DFT results

HSE06 hybrid DFT gives the F-H pair (F_O–Hᵢ) in monoclinic hafnium(IV) oxide (charge +1, spin 1/2, on the O site with 3 Hf at a mean 2.08 Å, about C1 symmetry, nucleus: Hf with 7 O at 2.10 to 2.23 Å and 1 H at 2.34 Å, with the most spin) (remark: hardly checked against measurements for such a metal; this charge is never the stable one; the orbital term is left out, and may be large; the isotropic part lacks core polarization) a Hf-177 isotropic HFCC of -11.0 MHz and a dipolar ¹⁷⁷Hf hyperfine coupling constant T (A∥ = a_iso + 2T) of 7.39 MHz.